{"compound": "glassy InGaZnO4", "system": "O atom (neighbours Ga at 1.85 Å (which has 4 O), In at 2.09 Å (5 O), In at 2.23 Å (5 O); 2.83 Å from the defect) at an O vacancy (charge +2; the missing O was bonded to 3 In and 1 Ga; nearest metals In at 2.2 Å, Ga at 2.2 Å, In at 2.4 Å, In at 2.9 Å and Zn at 3.5 Å), broadening of 1 eV, energy axis shifted so the ZnO peak matches experiment", "method": "r2SCAN with a full core hole", "remark": "such values missed their lab check; a learned potential made the glass", "leading-edge position of the O K-edge XAS at σ_abs = 0.25 Mb [eV]": 531.78, "E_centroid (O K-edge XAS, 528–548 eV) [eV]": 538.29, "O K-edge XAS peak position (1st of 4 peaks) [eV]": 533.4, "O K-edge absorption peak energy (2nd of 4 peaks) [eV]": 536.1, "O K-edge XANES peak position (peak 3 of 4) [eV]": 539.3, "4th peak energy in O K-XANES (of 4 peaks) [eV]": 543.6}